Ba2HBr2F in P4/nmm, tetragonal, gap: HSE06, wavelength: 589, thickness: 500; r²SCAN with independent particles and HSE06's gap, at long wavelengths; long-wave refractive index by independent particles: 1.83; long-wave birefringence by independent particles: 0.010